First-principles data

Q: What does PET-MAD-S 1.6 (machine-learned potential) give for Ga5AlN3As3 [P3m1] (+2.4% biaxial strain in the (0001) plane)?
A: The energy difference ΔE with respect to the unstrained lattice is 10.82 meV atom⁻¹ and the ⟨σ∥⟩ (tension positive) is 4.207 GPa.

Task: estimate the WC result for cubic antiperovskite Ca3SnO (under uniaxial strain of +0.75% in the [111] direction).
Answer: energy difference ΔE with respect to the unstrained lattice 0.487 meV atom⁻¹ and σ_uniaxial (tensile > 0) 0.952 GPa

Task: estimate the SevenNet-l3i5 (machine-learned potential) result for a two-dimensional (2D) nanosheet of NbMoS4 (under an in-plane biaxial strain of +2%).
Answer: energy difference ΔE with respect to the unstrained lattice 10.72 meV atom⁻¹ and mean normal membrane stress (tension positive) 2.701 N/m

Task: estimate the PET-OMAD-S (machine-learned potential) result for Ba2CuP2 [Cmc2_1] (sheared by +3% between the [100] and [001] axes).
Answer: energy difference ΔE with respect to the unstrained lattice 0.872 meV atom⁻¹ and shear stress 0.411 GPa